Calculated properties

Formula & Case & Method & ¹⁴N isotropic hyperfine coupling constant [MHz] & Nitrogen-14 anisotropic hyperfine parameter (A∥ − a)/2 [MHz] & Quadrupolar coupling constant C$_{Q}$ for nitrogen-14 [MHz] & η$_{EFG}$ & Voronoi spin population of the atom [electrons] & Integrated s spin density inside the atomic PAW sphere [electrons] \\
\hline
aluminum nitride & pair made of a Mg substitutional on Al and a Ti substitutional on Al, charge -1, spin 1/2, about Cs symmetry, nucleus: N with 3 Al at 1.87 Å and 1 Ti at 2.09 Å, 2.09 Å from the atom with the most spin & HSE06 & -3.05 & 1.20 & 0.29 & 0.42 & 0.028 & -0.001 \\